{"formula": "Mn-Rh-Co compound Mn4RhCo3", "sg": "I4/mmm, tetragonal", "case": "(1 0 0) face, 10.1 Å film", "xc": "AM05", "work function [eV]": 4.48}
{"formula": "Ca4Pd3Sb8 (calcium palladium antimonide)", "sg": "P-4m2, tetragonal", "case": "substitutional Cd impurity at the Pd site (CdPd) (site 2 of 3), 1 in 6", "xc": "mBEEF", "remark": "doubtful: it includes the strain energy of another functional's geometry", "substitution energy [eV]": 1.40}